Simulation summary

DFT-r2SCAN predicts that BeSc2S4 (No. 164) has a density of 2.80 g/cm³, an energy above competing phases of 104 meV/atom and a cohesive energy of 5.20 eV/atom.

r²SCAN+rVV10 gives In3Si2H2S3 (P21/m) a mean electron mass of 0.38 m_e.

an independent-particle absorption spectrum (r²SCAN, shifted to HSE06's gap) predicts that Rb3TeF (No. 221) has a birefringence at 589 nm of 0.000, a refractive index at 589 nm of 2.00 and a computed height of the onset of absorption above the band gap of 0.02 eV.

r²SCAN+rVV10 gives silver(I) metaphosphate (No. 14) a density of 4.82 g/cm³, an energy above competing phases of 31 meV/atom and a cohesive energy of 4.76 eV/atom.